| compound | space group | functional | Hf 5d PDOS at E$_F$ (states/eV/Hf atom) | Ru 4d PDOS at E$_F$ (states/eV/Ru atom) | Al 3p PDOS at E$_F$ (states/eV/Al atom) | B 2p PDOS at E$_F$ (states/eV/B atom) |
|---|---|---|---|---|---|---|
| Hf2Ru5AlB2 | P4/mbm | DFT (r2SCAN) | 0.37 | 0.80 | 0.17 | 0.088 |